Relaxed structures from a DFT study of these cases:
- a C dangling bond (backed by three Si) with As in place of the C near the interface of SiO2 on the polar faces of 4H-SiC
- a C dangling bond (backed by three Si) near the interface of SiO2 on the polar faces of 4H-SiC

They can include metastable forms and reference structures, such as a clean host or a free molecule. Learned potentials proposed many of the starting structures, and made any amorphous part.

A periodic cell (AsC90H7O63Si120, charge -2), relaxed in r2SCAN:
281
Lattice="11.0972 0 0 -0.4268 11.089 0 -0.8096 0.6209 25.9901" pbc="T T T"
As 1.858 2.439 0.034
C 4.097 4.687 0.493
C 4.989 1.622 0.618
C 3.164 7.62 0.626
C 10.811 0.088 0.744
C 7.962 1.049 0.748
C 0.944 5.363 0.734
C 6.165 6.879 0.689
C 8.263 9.032 0.692
C 2.327 10.533 0.741
C 9.944 3.08 0.776
C 7.008 3.907 0.786
C 9.161 6.08 0.812
C 0.171 8.311 0.796
C 5.299 9.816 0.772
Si 3.745 2.94 1.2
Si 2.755 5.858 1.18
Si 5.737 5.163 1.305
Si 4.874 8.086 1.332
Si 1.893 8.811 1.336
Si 7.027 10.326 1.275
Si 4.034 11.048 1.347
Si 1.42 0.595 1.351
Si 6.608 2.183 1.36
Si 0.511 3.649 1.382
Si 8.701 4.336 1.393
Si -0.251 6.622 1.438
Si 7.842 7.338 1.357
Si 9.958 9.501 1.375
Si 9.64 1.374 1.492
C 3.616 2.9 3.138
C 2.748 5.843 3.122
C 1.465 0.666 3.236
C 6.586 2.155 3.237
C 0.607 3.617 3.249
C 5.723 5.122 3.201
C 7.866 7.325 3.238
C 4.87 8.077 3.212
C 1.899 8.801 3.223
C 7.027 10.31 3.189
C 4.032 11.04 3.225
C 9.592 1.393 3.325
C 8.725 4.362 3.264
C -0.238 6.584 3.286
C 9.989 9.527 3.258
Si 3.177 1.177 3.833
Si 5.306 3.39 3.834
Si 2.331 4.125 3.802
Si 4.44 6.346 3.817
Si 1.488 7.066 3.847
Si 6.579 8.576 3.832
Si 6.168 0.427 3.856
Si 0.205 1.895 3.888
Si 8.291 2.63 3.891
Si 10.437 4.852 3.889
Si 7.43 5.599 3.861
Si 9.571 7.81 3.889
Si 3.6 9.309 3.857
Si 0.615 10.024 3.869
Si 8.715 10.759 3.892
C 3.177 1.16 5.745
C 5.305 3.371 5.74
C 2.338 4.11 5.721
C 4.445 6.333 5.727
C 1.484 7.062 5.743
C 6.582 8.554 5.737
C 6.162 0.408 5.751
C 0.196 1.885 5.777
C 8.292 2.625 5.771
C 10.434 4.841 5.768
C 7.435 5.589 5.751
C 9.575 7.798 5.773
C 3.599 9.291 5.753
C 0.613 10.017 5.768
C 8.717 10.745 5.777
Si 1.477 0.659 6.392
Si 9.574 1.388 6.38
Si 6.581 2.131 6.376
Si 3.605 2.88 6.375
Si 0.636 3.619 6.372
Si 8.72 4.354 6.372
Si 5.723 5.102 6.36
Si 2.751 5.832 6.374
Si -0.222 6.569 6.372
Si 7.857 7.32 6.365
Si 4.876 8.059 6.368
Si 1.901 8.789 6.383
Si 10.004 9.524 6.395
Si 7.007 10.272 6.393
Si 4.028 11.015 6.382
C 5.724 5.113 8.248
C 7.859 7.333 8.246
C 1.476 0.67 8.289
C 9.575 1.394 8.26
C 6.578 2.128 8.265
C 3.61 2.887 8.284
C 0.641 3.627 8.257
C 8.728 4.358 8.255
C 2.756 5.84 8.279
C -0.217 6.583 8.252
C 4.882 8.066 8.268
C 1.904 8.796 8.281
C 10.008 9.538 8.284
C 7.012 10.279 8.289
C 4.031 11.023 8.286
Si 6.99 3.86 8.842
Si 9.159 6.115 8.835
Si 7.872 0.919 8.915
Si 4.879 1.653 8.939
Si 1.907 2.402 8.921
Si 10.036 3.11 8.854
Si 4.031 4.611 8.918
Si 1.05 5.347 8.907
Si 6.16 6.834 8.893
Si 3.186 7.566 8.915
Si 0.196 8.305 8.903
Si 8.294 9.05 8.907
Si 5.306 9.787 8.919
Si 2.328 10.525 8.913
Si -0.666 11.269 8.908
C 10.049 3.107 10.719
C 6.988 3.859 10.699
C 9.161 6.126 10.69
C 7.88 0.932 10.833
C 1.91 2.418 10.833
C 4.038 4.618 10.828
C 1.051 5.35 10.825
C 6.167 6.838 10.794
C 3.192 7.576 10.827
C 0.195 8.305 10.796
C 8.296 9.056 10.803
C 5.309 9.792 10.829
C 2.327 10.533 10.809
C -0.666 11.28 10.803
C 4.881 1.656 10.87
Si 8.732 4.363 11.122
Si 1.471 0.684 11.414
Si 5.77 5.097 11.4
Si -0.26 6.57 11.405
Si 7.883 7.308 11.399
Si 1.896 8.807 11.422
Si 10.013 9.55 11.402
Si 7.022 10.287 11.445
Si 9.594 1.435 11.458
Si 6.603 2.175 11.457
Si 3.604 2.908 11.5
Si 0.602 3.625 11.463
Si 2.765 5.85 11.457
Si 4.902 8.065 11.467
Si 4.021 11.006 11.478
C 8.737 4.339 12.851
C 1.479 0.675 13.277
C 5.814 5.08 13.285
C -0.286 6.537 13.309
C 7.9 7.273 13.301
C 1.878 8.796 13.305
C 10.016 9.563 13.279
C 7.02 10.282 13.341
C 9.586 1.456 13.44
C 6.618 2.178 13.395
C 0.565 3.627 13.421
C 2.78 5.859 13.371
C 4.918 8.056 13.417
C 4.021 10.981 13.408
C 3.581 2.92 13.472
Si 7.634 5.442 13.825
Si 8.355 2.874 13.91
Si 10.199 4.797 13.874
Si 4.552 6.299 13.926
Si 1.417 7.072 13.906
Si 9.596 7.818 13.852
Si 0.618 10.044 13.895
Si 8.729 10.784 13.937
Si 6.17 0.43 13.968
Si 3.165 1.147 13.966
Si 0.226 1.875 13.989
Si 5.346 3.412 13.963
Si 2.247 4.194 14.047
Si 6.661 8.529 13.971
Si 3.558 9.218 14.034
C 8.722 4.405 15.175
H 1.259 7.143 15.355
O 9.539 7.951 15.492
O 0.674 10.21 15.549
O 6.05 0.43 15.592
O 2.963 1.026 15.605
O 5.5 3.619 15.607
O 4.778 6.164 15.566
O 6.986 8.571 15.613
O 8.735 10.527 15.576
O 0.432 1.66 15.663
O 2.016 4.469 15.677
O 3.333 8.948 15.662
Si 8.487 9.014 16.135
Si 1.535 0.547 16.225
H 8.704 4.447 16.261
Si 5.188 4.914 16.523
Si 6.217 0.752 17.145
H 10.394 1.752 17.05
Si 2.41 5.132 17.105
O 2.449 6.75 17.113
Si 3.09 8.245 17.112
O 7.44 1.793 17.319
O 3.892 4.577 17.436
O 6.283 5.282 17.655
O 8.755 8.968 17.707
O 4.881 1.459 17.751
O 4.553 8.176 17.791
O 1.233 11.506 17.831
O 10.02 1.547 17.921
O 6.079 10.416 17.881
O 2.111 9.107 18.077
O 1.507 4.585 18.334
Si 8.612 2.157 18.37
O 8.725 3.779 18.521
Si 5.58 9.071 18.642
O 8.953 6.488 18.7
Si 8.396 7.996 18.941
Si 1.492 10.328 18.941
O 6.784 8.074 19.057
Si 4.562 2.217 19.15
Si 5.889 5.04 19.248
O 3 2.606 19.291
O 5.5 3.483 19.418
Si 8.708 5.082 19.484
O 0.079 10.003 19.644
Si 1.89 3.711 19.659
H 4.84 5.934 19.725
O 8.185 1.442 19.758
O 4.847 9.552 19.986
O 7.232 5.237 20.134
O 0.533 3.003 20.192
O 2.512 10.679 20.175
O 4.98 1.163 20.292
O 9.056 8.593 20.276
O 9.81 4.877 20.639
Si 4.064 10.768 20.684
Si -0.986 9.688 20.819
O 2.441 4.662 20.879
Si 8.691 1.163 21.264
Si -0.507 3.611 21.295
O 9.289 10.996 21.295
O 9.528 2.483 21.708
O 1.031 6.691 21.747
O -0.218 9.021 22.074
O 7.371 0.906 22.174
Si 1.659 5.255 22.184
O 4.534 10.673 22.23
O 0.422 4.217 22.492
Si 0.179 7.624 22.767
Si 5.646 11.542 23.059
O 9.928 6.805 23.187
O 2.55 5.534 23.498
O 5.285 1.651 23.753
O 1.128 7.873 24.05
O 8.84 4.466 24.079
O 4.084 3.705 24.209
O 6.648 8.278 24.245
O 2.74 1.476 24.287
O 9.664 2.004 24.289
O 5.102 5.991 24.287
O 3.918 8.157 24.268
O 2.336 10.063 24.297
O 8.71 10.354 24.306
O 6.17 10.691 24.311
O -0.004 11.277 24.314
Si 9.546 5.904 24.477
Si 3.694 5.189 24.611
Si 4.126 2.2 24.726
Si 5.319 7.514 24.819
Si 2.421 8.53 24.777
Si 7.31 9.679 24.835
Si 1.506 11.3 24.888
Si 9.615 11.622 24.878
Si 8.753 3.134 25.044
O 7.388 2.181 25.331
O -0.14 5.779 25.293
O 8.47 6.763 25.341
H 6.24 4.513 25.683
H -0.664 8.874 25.692
H 4.456 10.444 25.669

A periodic cell (AsC90H7O63Si120, charge +1, net moment 1 μB), relaxed in r2SCAN:
281
Lattice="11.0972 0 0 -0.4268 11.089 0 -0.8096 0.6209 25.9901" pbc="T T T"
As 1.849 2.43 0.038
C 4.097 4.68 0.503
C 4.984 1.615 0.626
C 3.165 7.612 0.618
C 10.81 0.078 0.746
C 7.957 1.033 0.73
C 0.942 5.343 0.706
C 6.164 6.873 0.687
C 8.261 9.021 0.687
C 2.329 10.522 0.734
C 9.949 3.056 0.78
C 7.011 3.894 0.779
C 9.167 6.067 0.799
C 0.174 8.297 0.792
C 5.297 9.809 0.763
Si 3.745 2.938 1.205
Si 2.753 5.859 1.172
Si 1.42 0.572 1.345
Si 5.744 5.159 1.297
Si 4.871 8.084 1.319
Si 1.896 8.801 1.334
Si 7.021 10.319 1.257
Si 4.034 11.039 1.346
Si 6.609 2.172 1.354
Si 0.49 3.657 1.391
Si 8.699 4.329 1.395
Si -0.255 6.618 1.44
Si 7.839 7.335 1.352
Si 9.952 9.488 1.371
Si 9.62 1.356 1.489
C 3.619 2.9 3.134
C 2.741 5.844 3.118
C 1.461 0.67 3.228
C 6.591 2.153 3.234
C 0.606 3.614 3.249
C 5.724 5.119 3.194
C 7.869 7.322 3.231
C 4.871 8.072 3.205
C 1.898 8.803 3.221
C 7.026 10.312 3.18
C 4.03 11.035 3.224
C 9.593 1.387 3.321
C 8.724 4.361 3.263
C -0.235 6.576 3.283
C 9.99 9.519 3.251
Si 3.18 1.179 3.832
Si 5.307 3.392 3.839
Si 2.337 4.128 3.803
Si 4.441 6.346 3.822
Si 1.489 7.075 3.849
Si 6.581 8.575 3.833
Si 6.164 0.43 3.856
Si 0.201 1.893 3.905
Si 8.292 2.634 3.891
Si 10.428 4.853 3.896
Si 7.428 5.601 3.861
Si 9.568 7.811 3.894
Si 3.6 9.308 3.856
Si 0.611 10.025 3.87
Si 8.716 10.751 3.894
C 6.164 0.418 5.747
C 3.178 1.175 5.739
C 5.307 3.383 5.737
C 2.338 4.125 5.717
C 7.436 5.599 5.747
C 4.447 6.346 5.723
C 1.486 7.075 5.741
C 6.584 8.567 5.731
C 3.602 9.305 5.75
C 0.197 1.899 5.779
C 8.293 2.634 5.767
C 10.437 4.852 5.767
C 9.578 7.81 5.77
C 0.616 10.032 5.763
C 8.718 10.756 5.773
Si 1.479 0.671 6.396
Si 9.576 1.397 6.385
Si 6.581 2.138 6.377
Si 3.607 2.893 6.379
Si 0.637 3.629 6.377
Si 8.722 4.362 6.377
Si 5.723 5.113 6.362
Si 2.757 5.844 6.378
Si -0.221 6.581 6.376
Si 7.858 7.33 6.368
Si 4.878 8.069 6.371
Si 1.903 8.8 6.387
Si 10.006 9.535 6.399
Si 7.01 10.28 6.396
Si 4.031 11.028 6.384
C 8.727 4.362 8.25
C 5.722 5.115 8.243
C -0.216 6.585 8.248
C 7.858 7.337 8.239
C 1.476 0.674 8.285
C 9.575 1.395 8.255
C 6.577 2.13 8.258
C 3.609 2.889 8.278
C 0.641 3.631 8.254
C 2.755 5.844 8.275
C 4.882 8.068 8.263
C 1.903 8.801 8.275
C 10.008 9.54 8.28
C 7.011 10.284 8.284
C 4.03 11.025 8.28
Si 6.989 3.861 8.843
Si 9.159 6.118 8.834
Si 7.872 0.921 8.92
Si 4.879 1.655 8.941
Si 1.908 2.404 8.927
Si 10.037 3.11 8.856
Si 4.03 4.611 8.92
Si 1.05 5.349 8.915
Si 6.16 6.835 8.894
Si 3.185 7.569 8.919
Si 0.196 8.305 8.907
Si 8.294 9.05 8.909
Si 5.305 9.788 8.924
Si 2.329 10.526 8.917
Si -0.665 11.27 8.912
C 10.05 3.099 10.716
C 6.982 3.852 10.691
C 9.159 6.124 10.681
C 7.877 0.927 10.828
C 1.905 2.414 10.831
C 4.035 4.613 10.825
C 1.049 5.347 10.823
C 6.163 6.834 10.788
C 3.19 7.572 10.823
C 0.191 8.3 10.794
C 8.294 9.05 10.801
C 5.307 9.788 10.826
C 2.325 10.528 10.804
C -0.669 11.279 10.801
C 4.878 1.655 10.868
Si 8.728 4.361 11.114
Si 1.47 0.68 11.419
Si 5.768 5.098 11.4
Si -0.26 6.566 11.41
Si 7.878 7.305 11.401
Si 1.894 8.805 11.429
Si 10.011 9.548 11.408
Si 9.584 1.431 11.465
Si 6.603 2.168 11.461
Si 3.598 2.906 11.509
Si 0.602 3.627 11.468
Si 2.761 5.849 11.466
Si 4.899 8.066 11.473
Si 7.017 10.285 11.451
Si 4.019 11.003 11.487
C 8.74 4.34 12.837
C 1.477 0.681 13.273
C 5.816 5.083 13.277
C -0.286 6.538 13.31
C 7.9 7.274 13.295
C 1.878 8.8 13.302
C 10.016 9.563 13.275
C 7.02 10.283 13.336
C 9.585 1.456 13.439
C 6.619 2.179 13.391
C 0.566 3.63 13.418
C 2.783 5.863 13.369
C 4.92 8.058 13.413
C 4.019 10.983 13.405
C 3.583 2.925 13.468
Si 7.635 5.442 13.814
Si 8.354 2.883 13.898
Si 10.194 4.798 13.868
Si 4.554 6.303 13.937
Si 1.42 7.078 13.912
Si 9.595 7.82 13.865
Si 0.618 10.05 13.901
Si 8.728 10.782 13.945
Si 6.168 0.431 13.977
Si 3.164 1.151 13.973
Si 0.227 1.878 14.006
Si 5.347 3.416 13.976
Si 6.661 8.532 13.979
Si 3.556 9.22 14.045
Si 2.247 4.2 14.058
C 8.716 4.412 15.162
H 1.259 7.152 15.359
O 9.537 7.955 15.494
O 0.673 10.219 15.545
O 6.053 0.434 15.591
O 2.963 1.031 15.603
O 5.514 3.628 15.605
O 4.797 6.167 15.564
O 6.989 8.571 15.61
O 8.734 10.528 15.575
O 0.437 1.667 15.664
O 1.994 4.484 15.672
O 3.331 8.943 15.659
Si 8.487 9.018 16.15
Si 1.537 0.551 16.238
H 8.695 4.454 16.248
Si 5.191 4.917 16.536
H 10.415 1.772 17.094
Si 2.403 5.135 17.113
O 2.448 6.752 17.103
Si 3.09 8.246 17.123
Si 6.228 0.749 17.154
O 7.455 1.789 17.306
O 3.884 4.569 17.42
O 6.283 5.286 17.661
O 8.759 8.972 17.715
O 4.892 1.455 17.758
O 4.554 8.179 17.789
O 1.234 11.512 17.837
O 10.024 1.537 17.947
O 6.091 10.407 17.872
O 2.106 9.113 18.071
O 1.506 4.582 18.34
Si 8.614 2.162 18.373
O 8.732 3.784 18.506
Si 5.588 9.068 18.643
O 8.963 6.49 18.695
Si 8.399 7.992 18.947
Si 1.491 10.33 18.946
O 6.787 8.066 19.055
Si 4.57 2.218 19.157
O 3.008 2.605 19.292
Si 5.897 5.043 19.261
O 5.506 3.485 19.419
Si 8.716 5.083 19.477
O 0.076 10.008 19.645
Si 1.894 3.703 19.662
H 4.845 5.935 19.736
O 8.169 1.459 19.765
O 4.858 9.555 19.987
O 7.245 5.236 20.138
O 0.543 2.993 20.206
O 2.512 10.676 20.178
O 4.983 1.165 20.306
O 9.055 8.591 20.284
O 9.819 4.874 20.634
Si 4.065 10.767 20.677
Si -0.994 9.697 20.811
O 2.442 4.658 20.887
Si 8.689 1.172 21.259
Si -0.506 3.608 21.29
O 9.28 11.001 21.301
O 9.527 2.485 21.726
O 1.037 6.7 21.75
O -0.226 9.038 22.081
O 7.378 0.912 22.194
Si 1.651 5.256 22.174
O 4.527 10.667 22.233
O 0.411 4.228 22.502
Si 0.174 7.637 22.746
Si 5.646 11.531 23.043
O 9.925 6.81 23.181
O 2.536 5.536 23.508
O 5.286 1.63 23.776
O 8.82 4.465 24.096
O 1.109 7.882 24.056
O 4.072 3.697 24.233
O 2.719 1.488 24.315
O 9.683 2.001 24.301
O 5.109 5.972 24.302
O 3.917 8.135 24.265
O 6.66 8.257 24.252
O 2.362 10.061 24.304
O 8.716 10.339 24.319
O 6.165 10.679 24.311
O -0.002 11.258 24.321
Si 9.54 5.903 24.449
Si 3.689 5.189 24.592
Si 4.126 2.189 24.718
Si 5.322 7.503 24.802
Si 2.42 8.517 24.75
Si 7.305 9.67 24.817
Si 1.509 11.284 24.871
Si 9.616 11.608 24.862
Si 8.755 3.121 25.029
O 7.396 2.159 25.332
O -0.148 5.784 25.293
O 8.48 6.76 25.347
H 6.241 4.504 25.675
H -0.659 8.858 25.687
H 4.455 10.436 25.66

A periodic cell (AsC90H7O63Si120, charge +2), relaxed in r2SCAN:
281
Lattice="11.0972 0 0 -0.4268 11.089 0 -0.8096 0.6209 25.9901" pbc="T T T"
As 1.849 2.429 0.031
C 4.097 4.678 0.501
C 4.98 1.613 0.624
C 3.165 7.611 0.614
C 10.809 0.074 0.743
C 7.955 1.031 0.721
C 0.94 5.333 0.694
C 6.165 6.87 0.684
C 8.261 9.018 0.685
C 2.327 10.523 0.731
C 9.95 3.049 0.775
C 7.01 3.89 0.775
C 9.169 6.062 0.791
C 0.175 8.292 0.788
C 5.295 9.807 0.759
Si 3.743 2.94 1.205
Si 2.754 5.861 1.168
Si 1.415 0.571 1.344
Si 5.743 5.159 1.294
Si 7.836 7.336 1.35
Si 4.869 8.083 1.315
Si 1.896 8.801 1.331
Si 7.018 10.317 1.252
Si 4.031 11.038 1.343
Si 6.604 2.17 1.351
Si 0.484 3.654 1.394
Si 8.697 4.327 1.393
Si -0.257 6.619 1.44
Si 9.949 9.486 1.369
Si 9.617 1.352 1.487
C 3.618 2.898 3.134
C 2.74 5.842 3.116
C 1.461 0.668 3.227
C 6.59 2.149 3.232
C 0.605 3.612 3.248
C 5.724 5.116 3.191
C 7.869 7.318 3.229
C 4.871 8.07 3.202
C 1.897 8.801 3.219
C 9.99 9.516 3.25
C 7.026 10.309 3.177
C 4.029 11.032 3.223
C 9.593 1.384 3.32
C 8.724 4.357 3.26
C -0.235 6.573 3.281
Si 3.179 1.177 3.831
Si 5.306 3.39 3.837
Si 2.336 4.127 3.803
Si 4.441 6.344 3.82
Si 1.49 7.074 3.848
Si 6.579 8.573 3.831
Si 6.162 0.427 3.854
Si 0.199 1.89 3.905
Si 8.29 2.631 3.89
Si 10.425 4.851 3.896
Si 7.426 5.599 3.86
Si 9.567 7.81 3.894
Si 3.599 9.306 3.855
Si 0.61 10.023 3.869
Si 8.714 10.749 3.893
C 6.165 0.414 5.745
C 3.178 1.172 5.738
C 5.307 3.379 5.735
C 2.338 4.122 5.717
C 7.436 5.596 5.746
C 4.447 6.342 5.721
C 1.487 7.072 5.74
C 6.584 8.564 5.729
C 3.602 9.302 5.749
C 0.197 1.896 5.779
C 8.292 2.63 5.766
C 10.437 4.849 5.767
C 9.579 7.806 5.769
C 0.617 10.03 5.763
C 8.718 10.753 5.772
Si 1.479 0.667 6.396
Si 9.576 1.394 6.385
Si 6.581 2.134 6.377
Si 3.607 2.888 6.379
Si 0.636 3.625 6.377
Si 8.722 4.359 6.376
Si 5.723 5.109 6.361
Si 2.757 5.84 6.378
Si -0.22 6.578 6.375
Si 7.859 7.327 6.367
Si 4.879 8.066 6.37
Si 1.904 8.797 6.386
Si 10.007 9.532 6.399
Si 7.01 10.276 6.395
Si 4.031 11.025 6.384
C 8.727 4.359 8.25
C 5.722 5.112 8.242
C -0.216 6.582 8.248
C 7.858 7.334 8.239
C 1.476 0.672 8.285
C 9.574 1.392 8.257
C 6.577 2.127 8.258
C 3.609 2.886 8.278
C 0.641 3.629 8.256
C 2.755 5.842 8.275
C 4.882 8.065 8.263
C 1.903 8.798 8.275
C 10.008 9.537 8.281
C 7.01 10.281 8.284
C 4.03 11.022 8.28
Si 6.989 3.856 8.843
Si 9.16 6.115 8.834
Si 7.872 0.917 8.922
Si 4.88 1.65 8.943
Si 1.909 2.4 8.929
Si 10.037 3.106 8.858
Si 4.031 4.606 8.922
Si 1.052 5.346 8.918
Si 6.161 6.831 8.895
Si 3.187 7.565 8.921
Si 0.197 8.301 8.908
Si 8.295 9.047 8.91
Si 5.306 9.784 8.925
Si 2.33 10.522 8.918
Si -0.663 11.266 8.914
C 10.051 3.095 10.721
C 6.981 3.849 10.691
C 9.159 6.122 10.681
C 7.876 0.924 10.829
C 1.905 2.412 10.832
C 4.035 4.611 10.826
C 1.05 5.344 10.825
C 6.163 6.832 10.788
C 3.19 7.569 10.824
C 0.191 8.297 10.795
C 8.293 9.047 10.802
C 5.307 9.786 10.827
C 2.325 10.525 10.804
C -0.67 11.277 10.802
C 4.877 1.652 10.869
Si 8.722 4.363 11.116
Si 1.468 0.68 11.424
Si 5.765 5.098 11.403
Si -0.263 6.565 11.415
Si 7.875 7.304 11.405
Si 1.892 8.803 11.434
Si 10.008 9.547 11.413
Si 9.582 1.429 11.473
Si 6.601 2.167 11.467
Si 3.597 2.906 11.516
Si 0.601 3.627 11.476
Si 2.76 5.848 11.472
Si 4.897 8.065 11.479
Si 7.015 10.283 11.456
Si 4.017 11.002 11.493
C 8.746 4.33 12.839
C 1.479 0.677 13.275
C 5.819 5.077 13.278
C -0.284 6.533 13.312
C 7.903 7.268 13.296
C 1.879 8.796 13.304
C 10.018 9.558 13.278
C 7.022 10.278 13.338
C 9.586 1.45 13.443
C 6.62 2.175 13.394
C 0.568 3.626 13.42
C 2.785 5.859 13.372
C 4.922 8.054 13.414
C 4.02 10.978 13.407
C 3.585 2.921 13.471
Si 7.635 5.439 13.821
Si 8.353 2.879 13.907
Si 10.194 4.795 13.876
Si 4.555 6.3 13.945
Si 1.42 7.076 13.921
Si 9.595 7.818 13.873
Si 0.617 10.048 13.909
Si 6.166 0.428 13.987
Si 3.164 1.148 13.982
Si 0.228 1.875 14.016
Si 5.348 3.414 13.985
Si 6.661 8.529 13.987
Si 8.728 10.778 13.954
Si 2.246 4.199 14.069
Si 3.555 9.216 14.054
C 8.713 4.412 15.166
H 1.257 7.149 15.366
O 9.537 7.951 15.498
O 0.672 10.219 15.549
O 6.05 0.43 15.595
O 2.963 1.026 15.607
O 5.518 3.627 15.609
O 4.802 6.162 15.566
O 6.991 8.566 15.612
O 8.734 10.522 15.58
O 0.441 1.666 15.667
O 1.988 4.484 15.676
O 3.329 8.935 15.661
Si 1.538 0.549 16.249
Si 8.487 9.013 16.161
H 8.69 4.455 16.251
Si 5.191 4.914 16.546
H 10.422 1.783 17.113
Si 2.399 5.132 17.122
O 2.447 6.748 17.102
Si 3.09 8.242 17.131
Si 6.23 0.742 17.163
O 7.458 1.782 17.303
O 3.88 4.563 17.418
O 6.282 5.285 17.668
O 8.76 8.968 17.723
O 4.894 1.446 17.765
O 4.557 8.172 17.788
O 1.234 11.511 17.844
O 6.096 10.397 17.87
O 10.023 1.531 17.956
O 2.106 9.113 18.073
O 1.503 4.576 18.346
Si 8.612 2.159 18.376
O 8.731 3.782 18.5
Si 5.588 9.061 18.646
O 8.963 6.486 18.696
Si 8.398 7.986 18.955
Si 1.489 10.325 18.953
O 6.786 8.059 19.059
Si 4.571 2.212 19.164
O 3.009 2.601 19.293
Si 5.899 5.037 19.27
O 5.51 3.479 19.419
Si 8.719 5.079 19.476
O 0.071 10.002 19.643
Si 1.894 3.695 19.667
H 4.845 5.928 19.744
O 8.161 1.46 19.767
O 4.854 9.552 19.985
O 7.25 5.23 20.143
O 0.545 2.983 20.213
O 2.507 10.67 20.186
O 4.979 1.161 20.315
O 9.053 8.585 20.292
O 9.823 4.869 20.631
Si 4.062 10.76 20.679
Si -0.998 9.697 20.811
O 2.441 4.652 20.891
Si 8.685 1.171 21.259
Si -0.507 3.602 21.291
O 9.278 11 21.3
O 9.522 2.484 21.73
O 1.04 6.7 21.75
O -0.225 9.042 22.083
O 7.377 0.908 22.198
Si 1.648 5.253 22.173
O 4.526 10.656 22.236
O 0.406 4.228 22.506
Si 0.175 7.639 22.739
Si 5.643 11.522 23.04
O 9.925 6.811 23.176
O 2.53 5.533 23.512
O 5.281 1.617 23.781
O 8.816 4.464 24.096
O 1.106 7.885 24.054
O 4.078 3.696 24.234
O 2.707 1.497 24.318
O 9.683 1.997 24.301
O 5.11 5.969 24.302
O 3.919 8.134 24.263
O 6.665 8.249 24.252
O 2.37 10.064 24.303
O 8.717 10.332 24.318
O 6.164 10.673 24.312
O -0.003 11.252 24.318
Si 9.538 5.902 24.436
Si 3.689 5.187 24.584
Si 4.122 2.187 24.712
Si 2.421 8.517 24.741
Si 5.323 7.5 24.795
Si 7.306 9.665 24.811
Si 1.508 11.283 24.864
Si 9.615 11.602 24.855
Si 8.753 3.117 25.021
O 7.394 2.154 25.33
O -0.152 5.793 25.29
O 8.485 6.76 25.347
H 6.239 4.5 25.671
H -0.658 8.853 25.684
H 4.453 10.434 25.656
